r²SCAN+rVV10 gives Y₂InP (R3̄m, #166) a ⟨V_Bader⟩(Y) of 16.9 Å³, a ⟨V_Bader⟩(In) of 40.4 Å³ and a ⟨V_Bader⟩(P) of 29.9 Å³. DFT (r2SCAN) predicts that Ca₃SeF₃ (R3̄, #148) has a ⟨V_Bader⟩(Ca) of 14.0 Å³, a ⟨V_Bader⟩(Se) of 36.0 Å³ and a ⟨V_Bader⟩(F) of 15.7 Å³. DFT (r2SCAN) gives Eu₂Au₆Al₃ (R3̄c, #167) a ⟨V_Bader⟩(Eu) of 19.4 Å³, a ⟨V_Bader⟩(Au) of 26.2 Å³ and a ⟨V_Bader⟩(Al) of 8.5 Å³. DFT (r2SCAN) gives MnAu₁₂Al₆ (R3̄, #148) a ⟨V_Bader⟩(Mn) of 11.8 Å³, a ⟨V_Bader⟩(Au) of 23.5 Å³ and a ⟨V_Bader⟩(Al) of 6.8 Å³.